Within r2SCAN on HSE06 geometries, interstitial Fe in monoclinic HfO2 (space group P21/c) (charge +1, spin 3/2, about Ci symmetry, nucleus: Hf with 7 O at 2.03 to 2.26 Å, 4.68 Å from the atom with the most spin, mean of 2 alike) (remark: hardly checked against measurements for such a metal; the isotropic part lacks core polarization) is found to have an isotropic ¹⁷⁷Hf hyperfine coupling a of 0.86 MHz and an axial ¹⁷⁷Hf hyperfine coupling b (A∥ = a + 2b) of 0.14 MHz. The C_O–H_i pair in HZO (space group Pc, no. 7) (polar orthorhombic phase, Hf and Zr in alternate (001) planes, charge 0, spin 1/2, on the O site with 2 Hf and 1 Zr at a mean 2.11 Å, about C1 symmetry, nucleus: Hf with 6 O at 2.05 to 2.23 Å, 1 C at 2.29 Å and 1 H at 2.48 Å, 2.29 Å from the atom with the most spin) was studied in HSE06 (remark: this charge is never the stable one; the isotropic part lacks core polarization), where its isotropic ¹⁷⁷Hf hyperfine coupling a equals 105 MHz and its axial ¹⁷⁷Hf hyperfine coupling b (A∥ = a + 2b) equals 13.4 MHz. A P_Si center in hafnon (hafnium orthosilicate) (charge -2, spin 1/2, about C1 symmetry, nucleus: Hf with 8 O at 2.03 to 2.29 Å, 3.47 Å from the atom with the most spin) was studied in DD-PBE0 on HSE06 geometries (remark: this charge is never the stable one; the isotropic part lacks core polarization), where its isotropic ¹⁷⁷Hf hyperfine coupling a equals -4.65 MHz and its axial ¹⁷⁷Hf hyperfine coupling b (A∥ = a + 2b) equals -0.20 MHz.